Computed values

vacancy-ordered double perovskite Cs2PtCl6, uniaxially strained by -0.8% along [110] | GLLB-SC (remark: doubtful) | orientationally averaged effective hole mass (harmonic average): 4.429 m₀
SnPt3S3Se5 [Pm], biaxial ε∥ = +1%, (001) plane | rev-vdW-DF2 | theoretical band gap: 0.00 eV
AuRhO2 [R-3m], shear strain of +1.8% between the [1-100] and [0001] directions | SevenNet-l3i5 (machine-learned potential) | ΔE vs. the undeformed cell: 0.419 meV atom⁻¹ | shearing stress (τ): 0.564 GPa
MgCrF5 [C2/c], 90-degree spiral spin configuration | LDA | net magnetization: 0.00 μB per atom
Ti4CdSiC2 [P-6m2] | HSE06 | B0: 150 GPa
infinite-layer SrCuO2 [P4/mmm], pressurized to 8 GPa | OFR2 | average volume per atom: 12.3 Å³ per atom
Zr2FeSi3 [P63/mmc] | PBEsol | average volume per atom: 14.3 Å³ per atom
C14H14N4O4 [P-1], biaxial ε∥ = +3%, (100) plane | HSE06+D3 | longest N bond length in the first coordination shell: 1.415 Å
BaSrGeS4 [P2_1/m], uniaxially strained by -0.8% along [100] | HSE06 | theoretical minimum direct band gap: 3.753 eV | ΔE vs. the undeformed cell: 0.249 meV atom⁻¹ | uniaxial tensile stress (negative in compression): -0.333 GPa
wurtzite ZnTe [P63mc], -1.5% biaxial strain in the (11-20) plane | AM05 | average electron effective mass: 0.09 m₀ [measured: unstrained ZnTe (cubic (Td), F-43m): electron mass = 0.12 m_e (single crystal)]
IrAg2Ni [I4/mmm] | vdW-DF-C09 | net magnetization: 0.25 μB per atom
W3Ta2MoAl2 [Pm] | EAM (force field) | average volume per atom: 17.2 Å³ per atom
double perovskite Ba2FeMoO6 | PBEsol | enthalpy of formation: -2.43 eV/atom
Hf5TeS3 [Cm] | PET-MAD-S 1.6 (machine-learned potential) | average volume per atom: 20.5 Å³ per atom
Ga4BAs3Sb2 [Cm] | HSE06 | theoretical minimum direct band gap: 1.118 eV
Cr2Ga2Se5 [P-3m1] | r²SCAN+rVV10 | density of states within about 0.2 eV of the Fermi energy: 0.329 states/eV per atom | modulus of rigidity (Hill average): 20.61 GPa | Young's modulus E in the Hill approximation: 53.28 GPa | elastic stiffness constant C11: 92.29 GPa | elastic stiffness constant C12: 38.64 GPa | elastic stiffness constant C13: 20.13 GPa
Cs2KWBrCl5 [I4mm] | SevenNet-l3i5 (machine-learned potential) | modulus of rigidity (Hill average): 5.72 GPa | Young's modulus E in the Hill approximation: 15.24 GPa | elastic stiffness constant C11: 23.46 GPa | elastic stiffness constant C12: 15.56 GPa | elastic stiffness constant C13: 6.67 GPa | elastic stiffness constant C33: 31.26 GPa
Hf2V6SiGe3 [C2] | r²SCAN+rVV10 | density of states within about 0.4 eV of the Fermi energy: 0.821 states/eV per atom
InSb [Cmcm], biaxial ε∥ = -0.5%, (010) plane | LDA | density of states within about 0.4 eV of the Fermi energy: 0.408 states/eV per atom
SnC6Si [Amm2], +2% uniaxial strain along [010], other dimensions held | LDA+SOC | theoretical band gap: 0.00 eV
GaAsO4 [C2/m] | CHGNet 0.3.0+D3(BJ) (machine-learned potential) (remark: doubtful: it relaxed to a cell whose proportions differ from the given one's by over 8%) | frequency of the lowest Γ-point optical mode (negative values denote imaginary frequencies): 83.23 cm-1
VAu5As [P4/mmm] | PBEsol (remark: not the ground state) | elastic stiffness constant C44: 38.31 GPa | Poisson's ratio (Voigt–Reuss–Hill average): 0.396 | polycrystalline longitudinal sound velocity: 3.412 km/s | vt (polycrystal): 1.416 km/s | elastic-constant Debye temperature TD: 182.2 K
La2NiCd4Ge2 [I4/mmm] | MACE-MPA-0 (machine-learned potential) | B0: 51 GPa
Ni3GeSi2 [Pmm2], shear strain of +6.75% between the [001] and [100] directions | r²SCAN | density of states within about 0.4 eV of the Fermi energy: 0.288 states/eV per atom | ΔE vs. the undeformed cell: 19.46 meV atom⁻¹ | shearing stress (τ): 7.625 GPa